Task: estimate the DFT-PBEsol result for InRh2Pu2 (P4/mbm).
Answer: elastic stiffness coefficient c13 101.1 GPa, elastic stiffness coefficient c33 143.3 GPa, elastic stiffness coefficient c44 32.32 GPa, largest local magnetic moment (spin contribution) 4.562 Bohr magnetons, isotropic Poisson ratio (VRH) 0.383 and polycrystalline longitudinal elastic wave velocity vl 3.436 km/s

Q: What does rev-vdW-DF2 give for C5P4 (R3c)?
A: The elastic stiffness coefficient c13 is 2.63 GPa, the elastic stiffness coefficient c33 is 17.19 GPa, the elastic stiffness coefficient c44 is 5.58 GPa and the isotropic Poisson ratio (VRH) is 0.238.

Task: estimate the DFT-r2SCAN result for LaRbSe2 (R-3m).
Answer: elastic stiffness coefficient c13 20.55 GPa, elastic stiffness coefficient c33 52.67 GPa, elastic stiffness coefficient c44 20.37 GPa, isotropic Poisson ratio (VRH) 0.253, polycrystalline longitudinal elastic wave velocity vl 3.648 km/s and transverse wave speed cT in a polycrystalline solid 2.097 km/s

Q: What does DFT-r2SCAN give for In4Mn2Sc (I4/mmm)?
A: The elastic stiffness coefficient c13 is 29.56 GPa, the elastic stiffness coefficient c33 is 97.38 GPa, the elastic stiffness coefficient c44 is 29.40 GPa, the largest local magnetic moment (spin contribution) is 3.904 Bohr magnetons, the isotropic Poisson ratio (VRH) is 0.291 and the polycrystalline longitudinal elastic wave velocity vl is 3.711 km/s.

Q: What does DFT-PBEsol give for AlSiO3 (P-31m)?
A: The elastic stiffness coefficient c13 is 73.43 GPa, the elastic stiffness coefficient c33 is 239.7 GPa, the elastic stiffness coefficient c44 is 58.95 GPa, the isotropic Poisson ratio (VRH) is 0.261, the polycrystalline longitudinal elastic wave velocity vl is 9.328 km/s and the transverse wave speed cT in a polycrystalline solid is 5.303 km/s.

Q: What does DFT-r2SCAN give for ordered Mg0.25Cd0.5Zn0.25Te (P-42m)?
A: The elastic stiffness coefficient c13 is 35.25 GPa, the elastic stiffness coefficient c33 is 54.47 GPa, the elastic stiffness coefficient c44 is 22.61 GPa, the isotropic Poisson ratio (VRH) is 0.328, the polycrystalline longitudinal elastic wave velocity vl is 3.501 km/s and the transverse wave speed cT in a polycrystalline solid is 1.770 km/s.

Task: estimate the DFT-PBEsol result for PdCo2PtSn2 (P3m1).
Answer: elastic stiffness coefficient c13 105.2 GPa, elastic stiffness coefficient c33 251.1 GPa, elastic stiffness coefficient c44 30.44 GPa, largest local magnetic moment (spin contribution) 1.109 Bohr magnetons, isotropic Poisson ratio (VRH) 0.408 and polycrystalline longitudinal elastic wave velocity vl 4.170 km/s

Q: What does DFT-PBEsol give for Cs2N3I (P4/mbm) (with the lattice vectors of Cs2N3Br)?
A: The elastic stiffness coefficient c13 is 17.73 GPa, the elastic stiffness coefficient c33 is 31.87 GPa, the elastic stiffness coefficient c44 is 13.18 GPa, the isotropic Poisson ratio (VRH) is 0.299, the polycrystalline longitudinal elastic wave velocity vl is 2.912 km/s and the transverse wave speed cT in a polycrystalline solid is 1.559 km/s.